Calculated properties

Fe2Rh5Cu (space group I4/mmm)
functional: DFT (LDA)
remark: doubtful: it includes the strain energy of another functional's geometry
heat of formation: 0.05 eV/atom